| formula | space group | case | theory | remark | result |
|---|---|---|---|---|---|
| O1-NiO2 | P-3m1 | sheet, 4 layers | HSEsol | - | ionization energy 9.47 eV |
| HfTiBN | R3m, #160 | - | RPBE | - | D(E) averaged from about 0.4 eV below to about 0.4 eV above EF 0.247 states/eV per atom |
| TaVW₂O₁₁ | R3m, #160 | - | PBE+D3(BJ) | - | me* 0.84 mₑ |
| L1₁-ordered PtCu(101̄0) | - | 4.7 Å thick layer | DFT (PBE) | - | vacuum work function 5.24 eV |
| CuAu-ordered GaP₀.₅As₀.₅ | - | - | DFT (PBE) | - | lattice constant a 3.975 Å; cell length c 5.628 Å; D_calc 4.581 g/cm3; average distance from each atom to its closest neighbor 2.421 Å; mean interatomic distance between gallium and its 4 nearest neighbouring atoms 2.436 Å |
| cadmium germanium nitride(112̄0) | P3m1, #156 | 9.8 Å thick layer | DFT (PBEsol) | - | E_vac − E_CBM 4.88 eV |
| SnSi5C6 | P3m1 | Ga substituting for Si (site 1 of 5), 1 in 15 | RPBE | - | theoretical maximum gap around the Fermi energy 1.160 eV; theoretical energy separation between the highest filled and lowest empty states 0.000 eV |
| β-Ga2O3 | C2/m | (001) surface, 22.9 Å film | SevenNet-l3i5 (machine-learned potential) | - | surface energy σ 0.98 J/m² |
| Au₄Al(101̄1) | R3̄m, #166 | 5.1 Å thick layer | PET-OMat-S (machine-learned potential) | - | surface energy σ 0.76 J/m² |
| Li₂Mg₄PtNi | R3̄m, #166 | neutral platinum-on-magnesium antisite (next to 4 Li, 1 Ni and 3 Pt), 32-atom supercell, referenced to the pure elements | DFT (PBE) | - | formation energy E_f -0.39 eV |
| W₂MoS₉ | Cmmm, #65 | - | DFT (PBEsol) | - | formation energy from the elements -0.06 eV atom⁻¹ |
| delta-GaSe | P63mc | sheet, 1 layer | PBE+D3(BJ) | - | formation energy from the elements -0.51 eV atom⁻¹ |
| ordered ZnTe₀.₇₅S₀.₂₅ | P4̄3m, #215 | - | PBE+U+D3(BJ) | - | maximum zone-centre vibrational frequency of the computational cell 263.0 cm⁻¹; formation energy referenced to the F4̄3m phases of ZnTe and ZnS 40.70 meV per atom |
| ordered Sc₀.₅Al₀.₅N(110) | P4/mmm, #123 | 4.3 Å thick layer | HSEsol | - | E_vac − E_CBM 2.10 eV |
| ZrSiC₂ | P6₃mc, #186 | - | DFT (PBEsol) | - | directionally averaged hole effective mass (harmonic mean) 0.687 mₑ |
| hexagonal Gd2O3 | P-3m1 | (0001) surface, 5.8 Å film | DFT (PBEsol) | - | ionization energy 5.86 eV |
| ordered Ba₀.₅Ca₀.₅Hf₀.₂₅Ti₀.₇₅O₃ | P4̄, #81 | - | MACE-MPA-0 (machine-learned potential) | - | average volume per atom 12.8 Å³/atom |
| B₃Al₃P₅As | Pmm2, #25 | neutral phosphorus vacancy (site 2 of 3), 24-atom supercell, referenced to the pure elements | optB88-vdW | doubtful: it includes the strain energy of another functional's geometry | formation energy E_f 3.07 eV |
| In3SbBi2 | Pmm2 | neutral In interstitial, 24-atom cell, from the pure elements | DFT-LDA | doubtful: it includes the strain energy of another functional's geometry | formation energy E_f 0.87 eV |
| ordered Mg₀.₅Zn₀.₅S₀.₅Se₀.₅(112̄0) | P3m1, #156 | 7.9 Å thick layer | PBE0@PBE | - | theoretical electronic band gap 4.42 eV |
| SnSi₂ | Fddd, #70 | - | PET-OMat-S (machine-learned potential) | - | average volume per atom 25.1 Å³/atom |
| lithium gallium disulfide(101̄0) | P3̄m1, #164 | 18.3 Å thick layer | DFT (PBEsol) | - | surface energy σ 0.53 J/m² |
| calcium monosilicide | - | film with its surfaces parallel to the (100) planes, thickness: approx. 11 Å | r2SCAN meta-GGA | - | D(E) averaged from about 0.2 eV below to about 0.2 eV above EF 0.422 states/eV per atom |
| ordered WGe₀.₅Si₁.₅(010) | Amm2, #38 | 4.6 Å thick layer | DFT (PBE) | - | average distance from each atom to its closest neighbor 2.570 Å; film thickness t from the outermost nuclear positions 3.206 Å; shortest interatomic distance 2.534 Å |